Crystal, System, Functional, Remark, "Decades of uptake selectivity, oxidised Ru over SiO2, at 150 °C", "Decades of uptake selectivity, oxidised Ru over SiO2, at 250 °C", "Decades of uptake selectivity, oxidised Ru over SiO2, at 350 °C"
"disordered RuO2 layer on Ru(0001), with 3.8 OH per nm² (a model of ruthenium's native oxide) versus amorphous SiO2 with 4.1 OH per nm²", "initial uptake of HfCl4 after the inhibitor acetylacetone (enol) (100 Pa; a full layer wherever it stays), under 10 Pa of precursor", transition-state theory on r2SCAN+rVV10 (no better than guessing on published processes), "this method missed its lab check on sticking probabilities; first steps on ideal surfaces, not a film's selectivity; one patch of a glass that a learned potential made; the slab has a lower form; this approach missed its lab check on selectivity; uptake on oxidised Ru is rough", 0.0, 0.0, 0.0